Computed values

compound	system	theory	remark	shortest interfacial I–Al bond, adsorbate I to surface Al [Å]	shortest interfacial I–Ti bond, adsorbate I to surface Ti [Å]
atomic I adsorbed on Al-terminated γ-TiAl(110) precovered with 7.3 I per nm²	1.37 nm² cell	rev-vdW-DF2	the surface itself rearranges; the layer has a lower arrangement that the search missed; the search may have missed a lower arrangement of the layer; may include a further rebuilding of the surface	2.74	3.13